clean Ru(0001), reaction Ru(cymene)(chd) → Ru(cymene)* + chd* (Ru(cymene)(chd) = (1,3-cyclohexadiene)(p-cymene)ruthenium), 1.01 nm² slab cell, gas phase at 10 Pa | transition-state theory on optB88-vdW//r2SCAN+rVV10 (remark: r2SCAN+rVV10 missed its lab check on sticking probabilities; a higher saddle may lie on the way; crowded by its periodic images; the adsorbed molecule has a nearly broken bond) | Arrhenius activation energy referenced to the adsorbed state at 250 °C: 0.59 eV | log10 of the first-order rate constant for reaction of the adsorbed species, in s⁻¹, at 250 °C: 7.0
clean Mo(110), reaction HfCp(NMe2)3 → C11H22HfN3* + H* (by C-H scission; HfCp(NMe2)3 = (cyclopentadienyl)tris(dimethylamido)hafnium), 1.12 nm² slab cell, gas phase at 10 Pa | transition-state theory on r2SCAN+rVV10 (remark: this method missed its lab check on sticking probabilities; crowded by its periodic images) | Arrhenius activation energy referenced to the adsorbed state at 250 °C: 0.31 eV | log10 of the pre-exponential factor for the reaction from the adsorbed state in s⁻¹ at 250 °C: 13.0 | log10 of the first-order rate constant for reaction of the adsorbed species, in s⁻¹, at 250 °C: 9.9 | lg(k_rev/s⁻¹), T = 250 °C: 1.6 | log10 of the reactive sticking coefficient at 250 °C: 0.0
methylated amorphous SiO2 (a model of SiOCH), with 2.8 Si-CH3 and 1.4 OH per nm², reaction O-H* + APTES → O-Si(OEt)2(C3H8N)* + EtOH (APTES = (3-aminopropyl)triethoxysilane), 1.45 nm² cell, gas at 10 Pa | transition-state theory on ωB97M-V//r2SCAN+rVV10 (remark: r2SCAN+rVV10 missed its lab check on sticking probabilities; one patch of a glass that a learned potential made; the slab may have a lower form) | Arrhenius activation energy referenced to the adsorbed state at 250 °C: 1.19 eV | log10 of the first-order rate constant for reaction of the adsorbed species, in s⁻¹, at 250 °C: -0.3 | lg(k_rev/s⁻¹), T = 250 °C: 2.8 | log10 of the reactive sticking coefficient at 250 °C: -8.1
NH2/NH-terminated amorphous Si3N4 (4.3 NH2/nm², 4.3 NH/nm²), reaction [C5H7O2]* + HfI4 → I* + [C5H7O2]HfI3 at a full inhibitor layer of acetylacetone (enol) (bound by Hacac + NH2* → C5H7O2* + NH3; 3.4 per nm²), less one molecule per cell,, 1.16 nm² slab cell, gas phase at 10 Pa | transition-state theory on r2SCAN+rVV10 (remark: not checked against measurements; its edge-sharing tetrahedra may be unusually reactive; one patch of a glass that a learned potential made; the slab has a lower form; with estimated vibrations) | Arrhenius activation energy referenced to the adsorbed state at 250 °C: 2.17 eV | log10 of the pre-exponential factor for the reaction from the adsorbed state in s⁻¹ at 250 °C: 13.1 | log10 of the first-order rate constant for reaction of the adsorbed species, in s⁻¹, at 250 °C: -7.8 | lg(k_rev/s⁻¹), T = 250 °C: -4.7 | Arrhenius desorption energy E_des of the gaseous product, T = 250 °C: 0.78 eV | log10(ν_des / s⁻¹) of the gaseous product at 250 °C: 19.6
TiN(111), with a full layer of O in the places of the next N, and H on one O in three, reaction O-H* + Ru(EtCp)2 → O-Ru(EtCp)* + EtCpH (Ru(EtCp)2 = bis(ethylcyclopentadienyl)ruthenium) at a full inhibitor layer of trimethoxy(propyl)silane (bound by Si(nPr)(OMe)3 + H* → SiC5H13O2* + CH4O; 1.8 per nm²), 1.62 nm² cell, gas at 10 Pa | transition-state theory on optB88-vdW//r2SCAN+rVV10 (remark: not checked against measurements; an unconfirmed saddle; with estimated vibrations) | Arrhenius activation energy referenced to the adsorbed state at 250 °C: 2.57 eV | log10 of the first-order rate constant for reaction of the adsorbed species, in s⁻¹, at 250 °C: -11.2 | log10 of the reactive sticking coefficient at 250 °C: -20.6
clean Cu(111), reaction HfCl4 → HfCl3* + Cl* at a full inhibitor layer of 1,3-dimethylimidazol-2-ylidene (bound by IMe → C5H7N2* + ½ H2; 3.4 per nm²), less one molecule per cell,, 1.48 nm² slab cell, gas phase at 10 Pa | transition-state theory on optB88-vdW//r2SCAN+rVV10 (remark: not checked against measurements; the inhibitors move aside, over an unknown barrier; with estimated vibrations) | Arrhenius activation energy referenced to the adsorbed state at 250 °C: 0.47 eV | log10 of the first-order rate constant for reaction of the adsorbed species, in s⁻¹, at 250 °C: 8.6 | lg(k_rev/s⁻¹), T = 250 °C: 8.3 | log10 of the forward turnover frequency in s⁻¹ at 250 °C, neglecting the reverse reaction: 3.5
hydroxylated ZrO2(-111) in the monoclinic phase, with 4.5 bridging OH/nm², reaction O-H* + HfCl4 → O-HfCl3* + HCl at a full inhibitor layer of butanethiol (bound by BuSH + OH* → C4H9S* + H2O; 3.0 per nm²), 1.33 nm² slab cell, gas phase at 10 Pa | transition-state theory on HSE06-D3(BJ)//r2SCAN+rVV10 (remark: not checked against measurements; from a constrained structure, not a true saddle; the products lie above the transition state; with estimated vibrations) | Arrhenius activation energy referenced to the adsorbed state at 250 °C: 1.14 eV | log10 of the first-order rate constant for reaction of the adsorbed species, in s⁻¹, at 250 °C: 2.2 | log10 of the reactive sticking coefficient at 250 °C: 0.0
non-crystalline Al2O3 with 7.2 surface OH groups per square nanometer, reaction C6H5S* + H2 → PhSH + H* at a full inhibitor layer of benzenethiol (bound by PhSH + OH* → C6H5S* + H2O; 2.7 per nm²), 1.11 nm² slab cell, gas phase at 10 Pa | transition-state theory on HSE06-D3(BJ)//r2SCAN+rVV10 (remark: r2SCAN+rVV10 missed its lab check on layers' densities and losses; a higher saddle may lie on the way; includes a surface proton's move; one patch of a glass that a learned potential made; other bonds change too; the reference surface relaxed to a lower form; the slab has a lower form) | Arrhenius activation energy referenced to the adsorbed state at 250 °C: 1.22 eV | log10 of the first-order rate constant for reaction of the adsorbed species, in s⁻¹, at 250 °C: -0.7
bare W(110), reaction WCl5 → WCl4* + Cl* at a full inhibitor layer of bis(dimethylamino)dimethylsilane (bound by SiMe2(NMe2)2 → SiC4H12N* + C2H6N*; 1.3 per nm²), 1.48 nm² cell, gas at 10 Pa | transition-state theory on r2SCAN+rVV10 (remark: not checked against measurements; from a constrained structure, not a true saddle; the adsorbed precursor is ionized, so this holds only at about one per cell; the rate leaves out the wait in a deeper state, so may be far too fast; the top may be a constrained point on the way into the layer; with estimated vibrations) | Arrhenius activation energy referenced to the adsorbed state at 400 °C: 0.09 eV | log10 of the pre-exponential factor for the reaction from the adsorbed state in s⁻¹ at 400 °C: 13.0 | log10 of the first-order rate constant for reaction of the adsorbed species, in s⁻¹, at 400 °C: 12.3
a-WO3 surface (4.1 OH nm⁻²) representing the native oxide of tungsten, reaction O-H* + HfCl4 → O-HfCl3* + HCl at a full inhibitor layer of (dimethylamino)trimethylsilane (bound by SiMe3(NMe2) + H* → SiC3H9* + C2H7N; 2.7 per nm²), less one molecule per cell,, 1.46 nm² slab cell, gas phase at 10 Pa | transition-state theory on r2SCAN+rVV10 (remark: not checked against measurements; from a constrained structure, not a true saddle; one patch of a glass that a learned potential made; with estimated vibrations) | Arrhenius activation energy referenced to the adsorbed state at 250 °C: 1.64 eV | log10 of the pre-exponential factor for the reaction from the adsorbed state in s⁻¹ at 250 °C: 13.0 | log10 of the first-order rate constant for reaction of the adsorbed species, in s⁻¹, at 250 °C: -2.9 | log10 of the reactive sticking coefficient at 250 °C: -10.0
non-crystalline HfO2 with 6.7 surface OH groups per square nanometer, reaction [C6H5N]H* + HfCp2Me2 → [C6H5N]Hf(C5H5)2Me* + CH4 (HfCp2Me2 = bis(cyclopentadienyl)dimethylhafnium) at a full inhibitor layer of aniline (bound by aniline + OH* → C6H6N* + H2O; 4.2 per nm²), less one molecule per cell,, 1.19 nm² slab cell, gas phase at 10 Pa | transition-state theory on HSE06-D3(BJ)//r2SCAN+rVV10 (remark: not checked against measurements; one patch of a glass that a learned potential made; with estimated vibrations) | Arrhenius activation energy referenced to the adsorbed state at 250 °C: 1.78 eV | log10 of the first-order rate constant for reaction of the adsorbed species, in s⁻¹, at 250 °C: -6.3 | lg(k_rev/s⁻¹), T = 250 °C: 1.2 | log10 of the reactive sticking coefficient at 250 °C: -17.0
H/Si(100)-(2×1) at one H per dimer atom, reaction Mo(cht)(CO)3 → Mo(cht)(CO)2* + CO (Mo(cht)(CO)3 = tricarbonyl(cycloheptatriene)molybdenum), 1.18 nm² slab cell, gas phase at 10 Pa | transition-state theory on optB88-vdW//r2SCAN+rVV10 (remark: r2SCAN+rVV10 missed its lab check on sticking probabilities; with estimated vibrations) | Arrhenius activation energy referenced to the adsorbed state at 250 °C: 1.48 eV | log10 of the first-order rate constant for reaction of the adsorbed species, in s⁻¹, at 250 °C: -1.2 | lg(k_rev/s⁻¹), T = 250 °C: 8.0 | log10 of the reactive sticking coefficient at 250 °C: -13.2